Calculated properties

DFT (r2SCAN) predicts that B on N's site next to a vacancy of N in h-BN [P63/mmc] (at the measured lattice, charge +1) (remark: such values missed their lab check, which had only other elements) has an initial-state B 1s BE shift vs. pristine bulk (one atom, 3.2 Å from defect center) of 1.09 eV, an initial-state B 1s BE shift vs. pristine bulk (one atom, 3.9 Å from defect center) of 1.29 eV and an initial-state B 1s BE shift vs. pristine bulk (one atom, 4.4 Å from defect center) of 1.34 eV.